First-principles data

With HSEsol, we obtain for a (001)-oriented surface of tetragonal Sr<sub>5</sub>Se<sub>4</sub>Te (I4/m, no. 87) (12.6 Å thin film) an E<sub>vac</sub> − E<sub>CBM</sub> of 2.16 eV.

With PBEsol, we obtain for the (10-11) surface of BaTa2O6 (P-31m) (10.7 Å film) an E<sub>vac</sub> − E<sub>CBM</sub> of 2.80 eV.

Calculations on the (010) surface of In4GaAsSb4 (Imm2) (9.0 Å film) with BEEF-vdW yield an E<sub>vac</sub> − E<sub>CBM</sub> of 4.25 eV.

With PBEsol, we obtain for the (010) surface of Rb3LaCl6 (C2/m) (12.0 Å film) an E<sub>vac</sub> − E<sub>CBM</sub> of 2.67 eV.

Calculations on a (010) film of Cd<sub>4</sub>ZnS<sub>5</sub> (t<sub>film</sub> ≈ 10 Å, surface ∥ parent {110}_cubic, outermost S → O) with HSE06 yield an E<sub>vac</sub> − E<sub>CBM</sub> of 3.98 eV.

With EV93, we obtain for a (11-20)-oriented surface of rhombohedral Mg<sub>2</sub>Zn<sub>3</sub>Se<sub>2</sub>Te<sub>3</sub> (R3m, no. 160) (6.4 Å thin film) an E<sub>vac</sub> − E<sub>CBM</sub> of 2.93 eV.

Calculations on a (010)-oriented surface of monoclinic FrSeO<sub>2</sub>F (P2<sub>1</sub>/m, no. 11) (9.9 Å thin film) with r²SCAN+D3(BJ)-ATM yield an E<sub>vac</sub> − E<sub>CBM</sub> of 2.96 eV.

Calculations on the (11-20) surface of LuCuSi (P63/mmc) (4.1 Å film) with PBEsol yield an E<sub>vac</sub> − E<sub>CBM</sub> of 3.97 eV.

Calculations on a sheet of Mg<sub>2</sub>MnCl<sub>6</sub> with TASK yield an E<sub>vac</sub> − E<sub>CBM</sub> of 2.73 eV.

With PBEsol, we obtain for the (11-20) surface of CsZnInCl6 (P312) (6.5 Å film) an E<sub>vac</sub> − E<sub>CBM</sub> of 3.95 eV.

Calculations on a (010)-oriented surface of monoclinic Cd<sub>2</sub>OS (Cm, no. 8) (7.7 Å thin film) with HISS yield an E<sub>vac</sub> − E<sub>CBM</sub> of 4.13 eV.

With HSE06, we obtain for a (11-20)-oriented surface of trigonal InGa<sub>2</sub>AlP<sub>4</sub> (P3m1, no. 156) (9.8 Å thin film) an E<sub>vac</sub> − E<sub>CBM</sub> of 3.67 eV.

Calculations on a (11-20)-oriented surface of trigonal Cs<sub>2</sub>Y<sub>2</sub>S<sub>3</sub>Te (P3m1, no. 156) (4.1 Å thin film) with PBEsol yield an E<sub>vac</sub> − E<sub>CBM</sub> of 2.39 eV.

Calculations on a (110)-oriented surface of orthorhombic NaO (Cmce, no. 64) (8.6 Å thin film) with HSE06 yield an E<sub>vac</sub> − E<sub>CBM</sub> of 0.98 eV.

Calculations on a (010)-oriented surface of monoclinic SrH<sub>2</sub>PbO<sub>2</sub>Br<sub>2</sub> (Cm, no. 8) (8.1 Å thin film) with TM yield an E<sub>vac</sub> − E<sub>CBM</sub> of 2.19 eV.

With r2SCAN, we obtain for the (110) surface of Ti2FePtSb2 (I-42d) (4.3 Å film) an E<sub>vac</sub> − E<sub>CBM</sub> of 4.03 eV.

With HISS, we obtain for the (10-11) surface of Ca2SF2 (P-3m1) (9.0 Å film) an E<sub>vac</sub> − E<sub>CBM</sub> of 1.00 eV.

With LDA, we obtain for a (11-20)-oriented surface of rhombohedral Ga<sub>2</sub>Al<sub>3</sub>PAs<sub>4</sub> (R3m, no. 160) (8.0 Å thin film) an E<sub>vac</sub> − E<sub>CBM</sub> of 4.40 eV.

Calculations on the (001) surface of NiSiO3 (C2/c) (7.3 Å film) with BEEF-vdW (remark: doubtful: the cells may differ in a second way, such as a distortion that only some of them made, so their differences needn't come from the stated change) yield an E<sub>vac</sub> − E<sub>CBM</sub> of 5.94 eV.

With PBEsol+D3(BJ), we obtain for a (001)-oriented surface of cubic SrSnF<sub>6</sub> (Fm-3m, no. 225) (8.7 Å thin film) an E<sub>vac</sub> − E<sub>CBM</sub> of 4.11 eV.

With HSE06, we obtain for a (11-20)-oriented surface of hexagonal ZnTe (P6<sub>4</sub>22, no. 181) (5.0 Å thin film) an E<sub>vac</sub> − E<sub>CBM</sub> of 3.47 eV. As measured, ZnTe (zincblende, F-43m) has an electron affinity of 3.53 eV (300 K).

Calculations on a (100) film of HgTlCl (slab thickness of about 9 Å, indexed in the ordered cell, Cl atoms nearest the surface replaced with F) with HSE06 yield an E<sub>vac</sub> − E<sub>CBM</sub> of 3.28 eV.

Calculations on a (110)-oriented surface of tetragonal Hg<sub>2</sub>SeTe (I-42d, no. 122) (9.0 Å thin film) with r2SCAN yield an E<sub>vac</sub> − E<sub>CBM</sub> of 4.42 eV.

Calculations on neutral v<sub>Se</sub> (site 3 of 6) in a sheet of In<sub>4</sub>Se<sub>3</sub>S (simulation box of 32 atoms) with HSE03 (remark: doubtful) yield an E<sub>vac</sub> − E<sub>CBM</sub> of 4.79 eV.

With rev-vdW-DF2, we obtain for the (110) surface of MgHN (Ama2) (5.3 Å film) an E<sub>vac</sub> − E<sub>CBM</sub> of 2.92 eV.

With HSE12, we obtain for a sheet of monoclinic WMo<sub>4</sub>S<sub>4</sub>Se<sub>6</sub> (Cm, no. 8) (1 ML) (remark: doubtful) an E<sub>vac</sub> − E<sub>CBM</sub> of 3.99 eV.

With HSE06+D3(BJ), we obtain for a sheet of Hf2VS4Se2 (C2/m) (1 layer) (remark: doubtful) an E<sub>vac</sub> − E<sub>CBM</sub> of 5.62 eV.

Calculations on a sheet of monoclinic BiTe<sub>2</sub> (C2/m, no. 12) (2L) with r²SCAN+D3(BJ) (remark: doubtful) yield an E<sub>vac</sub> − E<sub>CBM</sub> of 3.88 eV.

Calculations on a (100)-oriented surface of orthorhombic InGa<sub>2</sub>As<sub>2</sub>Sb (Imm2, no. 44) (6.3 Å thin film) with PBEsol+D3(BJ) yield an E<sub>vac</sub> − E<sub>CBM</sub> of 4.60 eV.

With r2SCAN, we obtain for the (110) surface of Hg2STe (I-42d) (6.6 Å film) an E<sub>vac</sub> − E<sub>CBM</sub> of 4.33 eV.

Calculations on the (010) surface of BeCdHgTe3 (Cm) (8.7 Å film) with r2SCAN yield an E<sub>vac</sub> − E<sub>CBM</sub> of 3.65 eV.

Calculations on the (110) surface of Ga2AsBi (I-42d) (14.9 Å film) with r2SCAN yield an E<sub>vac</sub> − E<sub>CBM</sub> of 4.07 eV.